First-principles data

HSE06 predicts that rhombohedral La₂CoMnO₆ has a calculated bandgap of 2.44 eV.

HSE06 gives tetragonal BaUP₂S₈ (space group P4₂/mbc) a calculated bandgap of 2.58 eV.

HSE06 gives tetragonal CsRb₂Ag₂Cl₇ (space group I4/mmm) a calculated bandgap of 0.00 eV.

HSE06 gives monoclinic Cs₃EuF₇ (space group Cm) a calculated bandgap of 0.83 eV.

HSE06 predicts that monoclinic Cs₃Y₂BiSe₆ (space group C2/m) has a calculated bandgap of 2.99 eV.

HSE06 gives rhombohedral Au₃SbS₃ (space group R3c) a calculated bandgap of 2.00 eV.

r²SCAN gives hexagonal Sr₂RhAl₃ (space group P6₃/mmc) a calculated bandgap of 0.00 eV.

HSE06 predicts that monoclinic TlSrMnBr₅ (space group C2/c) has a calculated bandgap of 4.94 eV.

r²SCAN gives tetragonal HfZr₉In₂ (space group P4/mmm) a calculated bandgap of 0.00 eV.

HSE06 gives monoclinic C₇H₁₀N₂O₆ (space group C2/c) a calculated bandgap of 6.34 eV.

HSE06 gives monoclinic BaGeS₂ (space group P2₁/c) a calculated bandgap of 2.61 eV.

r2SCAN+rVV10 gives rhombohedral Ca₃Y₃MgSe₈ (space group R3̄m) a calculated bandgap of 0.00 eV.

r²SCAN gives PdTeO4 (space group Pbcn) a calculated bandgap of 0.27 eV.

HSE06 predicts that tetragonal Y₂TiPt₃Ge₄ (space group P4̄m2) has a calculated bandgap of 0.00 eV.

r2SCAN+rVV10 gives monoclinic Sr₂PbI₆ (space group C2/m) a calculated bandgap of 3.23 eV.

HSE06 predicts that MgMnI4 (space group R-3m) has a calculated bandgap of 3.28 eV.

HSE06 gives tetragonal CsTl₂Br₂Cl (space group I4/mmm) a calculated bandgap of 3.53 eV.

HSE06 predicts that monoclinic La₂IrO₆ (space group P2₁/c) has a calculated bandgap of 2.00 eV.

HSE06 gives orthorhombic Rb₄Pt₂AsP (space group Amm2) a calculated bandgap of 0.00 eV.

GW (G₀W₀@r2SCAN) gives rhombohedral Ba₂MgC₆O₆N₆ (space group R3̄) a calculated bandgap of 6.83 eV.

r²SCAN gives tetragonal ZrNbW₆ (space group P4/mmm) a calculated bandgap of 0.00 eV.

HSE06 predicts that monoclinic NaPuO(PO₄) (space group C2/c) has a calculated bandgap of 2.79 eV.

HSE06 gives monoclinic C₁₇H₁₂O₅ (space group P2₁) a calculated bandgap of 3.24 eV.

HSE06 predicts that cubic Au₄Bi₃Sb (space group Pm3̄m) has a calculated bandgap of 0.00 eV.

HSE06 gives trigonal BiMgF₆ (space group P3̄1c) a calculated bandgap of 1.31 eV.

r2SCAN+rVV10 predicts that BaBeCl4 (space group Pnna) has a calculated bandgap of 5.94 eV.

HSE06 gives monoclinic PdTi₆S₁₂ (space group C2/m) a calculated bandgap of 0.00 eV.

HSE06 gives monoclinic LiCdCl₃ (space group P2₁/m) a calculated bandgap of 5.21 eV.

HSE06 gives tetragonal Ba₂SrWO₆ (space group I4/m) a calculated bandgap of 4.40 eV.

r²SCAN predicts that cubic VWMoRu (space group F4̄3m) has a calculated bandgap of 0.00 eV.

HSE06 predicts that orthorhombic Cs₂PoOF₄ (space group Cmcm) has a calculated bandgap of 6.34 eV.

r²SCAN gives Y2Zn3 (space group Cmcm) a calculated bandgap of 0.00 eV.